First-principles data

When MoCl5 adsorbed on a full inhibitor layer of bis(dimethylamino)dimethylsilane (bound by SiMe2(NMe2)2 + H* → SiC4H12N* + C2H7N; 0.7 per nm²) on methylated amorphous SiO2 (a model of SiOCH), with 2.8 Si-CH3 and 1.4 OH per nm² (1.45 nm² cell) is calculated with transition-state theory on rev-vdW-DF2//r2SCAN+rVV10 (remark: not checked against measurements; one patch of a glass that a learned potential made; the adsorbed precursor is ionized, so this holds only at about one per cell; the slab may have a lower form; with estimated vibrations), the Arrhenius parameter E<sub>a</sub> of molecular desorption at 400 °C is 0.60 eV, the lg(k<sub>des</sub>/s⁻¹), molecular desorption, T = 250 °C is 10.7, the lg(k<sub>des</sub>/s⁻¹), molecular desorption, T = 400 °C is 12.0 and the lg(k<sub>des</sub>/s⁻¹), molecular desorption, T = 550 °C is 12.8.
We ran DD-PBE0 on HSE06 geometries on the Mg-O pair (Mg<sub>Zn</sub>–O<sub>i</sub>) in InGaZnO<sub>4</sub> [P2/m, #10] (Ga and Zn ordered in rows, charge +1, spin 1/2, about Cs symmetry, nucleus: O with 2 Ga at 1.86 to 2.14 Å, 1 Mg at 1.97 Å and 1 Zn at 1.98 Å, 2.58 Å from the atom with the most spin, mean of 2 alike) and found that its isotropic ¹⁷O hyperfine constant A<sub>iso</sub> is -5.55 MHz, its ¹⁷O axial hyperfine parameter b with A∥ = a + 2b is -5.10 MHz, its e²qQ/h for ¹⁷O is -3.00 MHz and its integrated spin magnetization in the atom's Voronoi volume is 0.027 electrons.